The reaction Si2H5* → SiH2* + SiH3* (decomposition of an adsorbed fragment; the group's SiH3 moves to a surface Si atom that is three or more bonds from its site, and its Si atom bonds to a surface Si atom that is two bonds from its site) at the two atoms of one dimer (Si-Si2H5 and Si-H) on otherwise clean Si(001)-2×1 (2.36 nm² cell) was studied in r2SCAN+rVV10 (remark: other bonds change too; the reference surface relaxed to a lower form), where its ν_i(TS), lower bound equals 127 cm^-1.
A C atom (in C12H33HfN4; bonded to 3 H and C; one of 4 alike) of reacted Hf(NEtMe)4 (turned into C12H33HfN4 (with H from the slab, on O)) on amorphous HfO2 surface at a coverage of 6.7 OH per nm² (adsorbate coverage of 0.42 per nm²) was studied in PBEsol ΔSCF on r2SCAN+rVV10 geometries (remark: not checked against measurements; one small patch, and a learned potential made the glass; other products may be lower), where its C 1s XPS chemical shift with respect to C bonded to 3 H and one C in gaseous tetrakis(ethylmethylamido)hafnium equals -0.74 eV.
a Ge monomer on Ru(10-10) was studied in transition-state theory on PBEsol (remark: the same calculation in r2SCAN+rVV10 missed its lab check on barriers), where its adatom hop rate per path along the second-easiest diffusion direction at 25 °C equals 5.3e-08 s⁻¹, its adatom hop rate per path along the second-easiest diffusion direction at 100 °C equals 0.00048 s⁻¹, its adatom hop rate per path along the second-easiest diffusion direction at 250 °C equals 16 s⁻¹ and its adatom hop rate per path along the second-easiest diffusion direction at 400 °C equals 5000 s⁻¹.
Within r²SCAN, an In atom (with a share of the trapped electrons; neighbours O at 2.10, 2.22, 2.24, 2.37 and 2.45 Å; nearest metal In at 2.82 Å; 2.13 Å from the defect) at an O vacancy holding one H (charge -1; as H on metal; the missing O was bonded to 2 In and 2 Zn; nearest metals In at 1.7 Å, In at 2.1 Å, Zn at 2.3 Å, Zn at 2.3 Å and In at 3.2 Å) in amorphous In-Ga-Zn oxide (In:Ga:Zn = 4:2:3) (remark: such values missed their lab check, which had only other elements; a learned potential made the glass; metals trap two of the electrons, and in HSE06 such forms are almost never as stable as charge +1) is found to have a QCC C_Q for In-115 of -253 MHz and a η_Q of 0.77.
An In atom (bonded to 6 O; 3.12 Å from the defect) at an O vacancy holding two H (charge 0; as two H on metals; the missing O was bonded to 1 In and 2 Ga; nearest metals Ga at 2.0 Å, Ga at 2.2 Å, In at 2.7 Å, In at 3.4 Å and In at 3.6 Å) in amorphous 3:1:1 indium-gallium-zinc oxide was studied in r²SCAN (remark: such values missed their lab check, which had only other elements; a learned potential made the glass), where its QCC C_Q for In-115 equals 259 MHz and its η_Q equals 0.28.
The reaction O-AlMe2* + AcOH → O-AlMe(OAc)* + CH4 (co-reactant's ligand exchange; following O-H* + AlMe3 → O-AlMe2* + CH4; the grafted Al is bonded to one O and one OH of the surface) on α-cristobalite SiO2(101) with a single-silanol density of 4.9 nm⁻² (cell area 1.63 nm²) was studied in HSE06-D3(BJ)//r2SCAN+rVV10 (remark: not checked against measurements), where its ΔE from infinitely separated reactants to infinitely separated products equals -1.95 eV, its energy of reaction ΔE_r at the most favourable site studied (reactants and products both separated) equals -2.00 eV, its energy change on going from infinitely separated reactants to surface-bound products, before any desorb equals -2.12 eV and its desorption energy of the gas-phase product equals 0.17 eV.
an isolated pair of neutral Os and Hg atoms (lowest electronic state found, head-on collision, by centre-of-mass energy) was studied in scalar-relativistic PBE0 (remark: not checked against measurements; lacks spin-orbit coupling, which matters here), where its minimum internuclear distance at a collision energy of 1 eV equals 2.257 Å, its minimum internuclear distance at a collision energy of 3 eV equals 2.082 Å, its minimum internuclear distance at a collision energy of 10 eV equals 1.831 Å, its minimum internuclear distance at a collision energy of 30 eV equals 1.570 Å and its minimum internuclear distance at a collision energy of 100 eV equals 1.275 Å.
Within PBEsol ΔSCF on r2SCAN+rVV10 geometries, a surface As atom (bonded to 3 Ga, and to Ti of the adsorbate; 0.2 Å below the adsorbate-free surface's top heavy atom) beside the adsorbed product of the step Ti(NMe2)4 → Ti(NMe2)3* + NMe2* on bare (110) face of GaAs (adsorbate coverage of 0.74 per nm²) (remark: its lab check passed, but had no case like this; its calibration, in a metal, may not carry over; the product may have lower forms) is found to have an As 3d5/2 binding energy (referenced to the vacuum level of the adsorbate-free surface, calibrated to one measured line) of 45.77 eV.
a 5-layer stack of InSe in AbbA BccB CaaC BccB AbbA stacking (sites lettered from the bottom, anions in capitals) was studied in rev-vdW-DF2 with spin-orbit coupling (remark: not checked against measurements), where its VBM relative to the vacuum level above (at 0.12 of the way from Γ to K) equals -5.557 eV, its fraction of the VBM probability density in layer 1 from the bottom equals 12 %, its fraction of the VBM probability density in layer 2 from the bottom equals 24 %, its fraction of the VBM probability density in layer 3 from the bottom equals 29 %, its fraction of the VBM probability density in layer 4 from the bottom equals 24 % and its fraction of the VBM probability density in layer 5 from the bottom equals 12 %.
Within HSE06 (relaxed in HSE06), a single F-for-O substitution in an amorphous InGaZnO4 model obtained by cooling at 3 K ps⁻¹ (O site with Zn–O bonds of 2.02 and 2.10 Å and In–O bonds of 2.07 and 2.12 Å before substitution) (remark: a learned potential made the glass; not checked against measurements; one site in one model; one of its charges may have a lower form; the ion has left its site, so it's more like an interstitial near a neutral vacancy; includes a lasting rearrangement of the glass) is found to have a trap depth E_c − E_t (-/+) of -0.77 eV.
the reaction AlI3* → AlI2* + I* on Al/Co-terminated CoAl(110) precovered with 3.3 I per nm² (supercell area of 0.91 nm²) was studied in harmonic transition-state theory on rev-vdW-DF2 (remark: this method missed its lab check on clean surfaces' barriers; may be too fast, as any rise to the separated fragments isn't counted), where its log10(k_1/s⁻¹), forward step, T = 200 °C equals 10.5, its log10(k_1/s⁻¹), forward step, T = 300 °C equals 10.9, its log10(k_1/s⁻¹), forward step, T = 400 °C equals 11.1 and its log10 γ (reaction probability per gas-phase collision with the surface, no blocking by the layer, 300 °C) equals 0.0.
Mn substituting for Ni at the (111) twin boundary in MnP-type NiSi (one solute atom per 1.14 nm²) was studied in RPBE (remark: not checked against measurements; the cut leaves faces that lie above the crystal's plain ones), where its solute-induced change in the work of separation per solute atom in the Rice-Wang model, solute staying where cleavage leaves it (negative = embrittling) equals 0.30 eV.
Within HISS, a single absorbed water molecule in amorphous Ga2O3 (as H2O or 2 OH) (remark: a learned potential made the glass; not checked against measurements, and a related check on crystals missed) is found to have a standard deviation over sites beside voids of the energy as two hydroxyls minus that as the intact molecule of 0.35 eV.
A Ga atom (bonded to 6 O at 1.96 to 2.33 Å) in a-InGaO (In:Ga = 1:2) (pristine structure from quench run 4) was studied in r²SCAN (remark: such values missed their lab check; a learned potential made the glass), where its ⁷¹Ga quadrupolar coupling constant C_Q equals 12.0 MHz and its η_Q equals 0.65.
Within r2SCAN on HSE06 geometries, Rh on the Ga site (Rh_Ga) in GaN (charge -1, spin 3/2, about C3v symmetry, nucleus: N with 3 Ga at 1.90 Å and 1 Rh at 2.13 Å, 2.13 Å from the atom with the most spin, mean of 4 alike) is found to have a ¹⁴N NQCC of -0.47 MHz and a Voronoi spin population of the atom of 0.178 electrons.
Within harmonic transition-state theory on RPBE//rev-vdW-DF2, the reaction Cu(acac)2* → Cu(CH3C(O)CHC(CH2)O)(acac)* + H* on Al-terminated θ-CuAl2(001) (acac: acetylacetonate) (remark: the surface itself rearranges; it probably has a faster way to split) is found to have a log10(k_1/s⁻¹), forward step, T = 200 °C of 5.7, a log10(k_1/s⁻¹), forward step, T = 300 °C of 7.1 and a log10(k_1/s⁻¹), forward step, T = 400 °C of 8.0.
Within HISS, an O vacancy near the interface of orthorhombic HfO2(100) on amorphous SiO2 (depth 4.5 Å in o-HfO2 (from interface 2), 3-fold Hf-coordinated site) (remark: one site in one model; the same calculation in HSE06 missed its lab check) is found to have a U_eff = E(q+1) + E(q−1) − 2E(q) at q = +1 of 0.56 eV, a U_eff = E(q+1) + E(q−1) − 2E(q) at q = 0 of 1.40 eV and a U_eff = E(q+1) + E(q−1) − 2E(q) at q = -1 of 0.02 eV.
Within GGA-PBEsol, a Ti monomer on Ta(100) (remark: the same calculation in r2SCAN+rVV10 missed its lab check on barriers) is found to have an activation energy for adatom hopping along the easiest direction of 0.496 eV.
Within HSE06, a complex of the N vacancy and Hf on the Al site (V_N–Hf_Al) in AlN (net spin moment: 0 μB for charge +2, 1 μB for charge +1) (remark: the pair isn't bound at some charges; such energies were too low in their lab check) is found to have a vertical optical emission energy, conduction band to defect, charge +2 before capture of 2.03 eV, a vertical absorption energy for exciting an electron from the defect at charge +1 to the conduction band of 3.48 eV, a classical (Franck-Condon) emission energy for radiative hole capture at charge +1 of 2.11 eV and a Franck-Condon photoionization energy for hole release from charge +2 of 3.57 eV.
Within optB88-vdW//rev-vdW-DF2, the reaction Al(Me-amd)I2* → Al(Me-amd)I* + I* on Al-terminated NiAl(100) (Me-amd: N,N'-dimethylacetamidinate) (remark: the same calculation in rev-vdW-DF2 missed its lab check; close to its periodic image, so may depend on the cell's size; no saddle was found on the path) is found to have an apparent barrier along the proposed path, referenced to the gas-phase reactant of -3.62 eV.
The reaction La-O + HBr → La-Br + H-O of one molecule with one La-O bond in a-LaAlO3 (for cleavage of one typical La–O bond of length 2.67 Å, La center bound to 7 O, departing O bound to 1 Al and 3 La, angles at O of 100°, 102° and 103° to the bond) was studied in PBE0-D3(BJ) on r2SCAN+rVV10 geometries (remark: the same calculation in r2SCAN+rVV10 missed its lab check on reaction energies; a learned potential made the glass; other bonds change too; the search is unsure in glasses with a metal; the molecule falls apart with no barrier; includes a lasting rearrangement of the glass), where its net reaction energy E_rxn (reference: molecule in vacuum and empty glass matrix, negative values favorable) equals -0.02 eV.
An In atom (neighbours O at 2.13, 2.16, 2.18, 2.19, 2.26 and 2.26 Å; nearest metal Zn at 2.86 Å; 2.67 Å from the defect) at interstitial H (charge +1; as a hydroxyl; nearest metals Ga at 2.6 Å, Zn at 2.6 Å, In at 2.7 Å, In at 2.7 Å and In at 2.7 Å) in amorphous 2:3:1 indium-gallium-zinc oxide was studied in LAK ΔSCF on r2SCAN geometries (remark: not checked against measurements; a learned potential made the glass; the structure isn't a minimum in HSE06; includes a lasting rearrangement of the glass; without the cell's charged background, about 0.2 eV higher per unit of positive charge), where its In 3d BE shift vs. mean In BE of the defect-free film equals 0.04 eV.
the reaction Rh(CH2CHCHCH2)(Cp)* → Rh(CH2CHCHCH2)* + (Cp)* on Rh(211) precovered with 7.3 CO per nm² (1.78 nm² cell) was studied in harmonic transition-state theory on r2SCAN+rVV10//rev-vdW-DF2 (remark: the same calculation in rev-vdW-DF2 missed its lab check on clean surfaces' barriers; DFT didn't follow the whole path; the slab's lower magnetic state isn't used; may be too fast, as any rise to the separated fragments isn't counted), where its log10(k_1/s⁻¹), forward step, T = 200 °C equals -6.1, its log10(k_1/s⁻¹), forward step, T = 300 °C equals -2.8, its log10(k_1/s⁻¹), forward step, T = 400 °C equals -0.4 and its log10 γ (reaction probability per gas-phase collision with the surface, no blocking by the layer, 300 °C) equals 0.0.
Within PBEsol on HSE06 geometries, Li on Zn's site next to Mg on Zn's site in wurtzite ZnO [P63mc] (charge 0, spin 1/2, about Cs symmetry, nucleus: Zn with 4 O at 1.94 to 2.01 Å, 2.01 Å from the atom with the most spin, mean of 2 alike) (remark: another electronic state than HSE06's) is found to have a ⁶⁷Zn electric quadrupole coupling e²qQ/h of 10.5 MHz and a Voronoi spin population of the atom of 0.013 electrons.
initially bare rutile GeO2(110), after replacing 3.7 O per nm² by S (1.07 nm² supercell) was studied in r2SCAN+rVV10 (remark: a rebuilt layer, which a real surface needn't reach; from a provisional projection; sensitive to the slab's thickness), where its mean S-Ge ICOHP for added sulfur bonded to 2 Ge equals -6.30 eV and its mean ICOBI per S–Ge bond, added S with 2 Ge neighbors equals 0.91.
polar orthorhombic (Pca21) HfO2 with S on 6.25% of the anion sites (Hf32O60S4 supercell, cell shape and volume relaxed to zero stress) was studied in GGA-PBEsol (remark: not checked against measurements), where its a lattice parameter equals 5.280 Å, its lattice parameter b equals 5.101 Å and its lattice constant c equals 5.059 Å.
Within TASK on r2SCAN geometries, Ca-substituted GaAs (F-43m, 1.56% Ca occupancy on the Ga site, 3.4×10²⁰ cm⁻³) (regularly spaced neutral dopants, constrained to the pristine r2SCAN cell, no SO coupling) (remark: not checked against measurements) is found to have a valence-band shift ΔE_v relative to the undoped crystal, aligned at the host cores of 0.046 eV, an unfolded spectral weight of the valence band maximum of 90 %, a VBM weight on Ca of 1.9 %, a ΔE_CBM (doped minus undoped, host cores aligned) of 0.023 eV, a Bloch character retained by the conduction band edge of 95 % and a CBM weight on Ca of 0.0 %.
Within CCSD(T)//ωB97X-D3(BJ), the gas-phase dissociative electron attachment e⁻ + MoCl3(NCMe) → MoCl2(NCMe)⁻ + Cl (NCMe: acetonitrile) (remark: not checked against measurements; a ground state's spin is unsure) is found to have a minimum energy thermochemically required for the reaction at 0 K of 1.19 eV.
The etch step *SbH2 + *SbH → *Sb + SbH3(g) (SbH3 forming from SbH2 and a neighbouring SbH; once the site has reacted with 3 HBr) on bare (110)-oriented GaSb substrate (cell area 1.58 nm²) was studied in HSE06-D3(BJ)//r2SCAN+rVV10 (remark: not checked against measurements; other bonds change too; the initial surface may have a lower form), where its ΔE_rxn (to separated products) equals 2.31 eV, its reaction energy (to the separated products, at the best site found) equals 1.21 eV and its energy change to the adsorbed products prior to desorption equals 1.23 eV.
Within TASK, C on O's site with added H near the interface of amorphous HfO2 on amorphous In3GaZn2O8 (2.5 Å into the amorphous In3GaZn2O8 from interface 1) (remark: one site in one model; a metastable level in HSE06; includes a wider rearrangement of the stack; the same calculation in HSE06 missed its lab check) is found to have a +1/0 CTL referenced to the VBM of amorphous In3GaZn2O8 of 1.04 eV.
calcium and niobium co-doped tetragonal-phase ZrO2 (P42/nmc), at 6.25% and 12.5% of cation sites, respectively (fully relaxed, single Zr26Nb4Ca2O64 SQS) was studied in HSE06 on r2SCAN+rVV10 geometries (remark: the same calculation in r2SCAN+rVV10 missed its lab check), where its relative energy with respect to the ferroelectric Pca2_1 phase equals 14.6 meV per formula unit.
a Ge dangling bond (backed by three Ge) with added F near the interface of GeO2 on Ge(001) (model 2) (2.3 Å from interface 1 on the Ge side) was studied in HSE06 (remark: one site in one model; the site was built around H, so may be tight; a lower structure may be missing; not checked against measurements), where its energy of the passivation reaction with respect to free F2 molecules, for a Fermi level at the center of the Ge bandgap (negative values exothermic) equals -3.53 eV and its reaction energy for passivation by HF with release of 1/2 H2 (E_F at Ge mid-gap, negative = exothermic) equals -0.63 eV.